Computed values

Task: estimate the the study of adsorption in BEEF-vdW (on RPBE's structures) result for the orthorhombic AcRuGe2(010) surface (No. 63).
Answer: BEEF-vdW uncertainty in the adsorption energy of CO 0.16 eV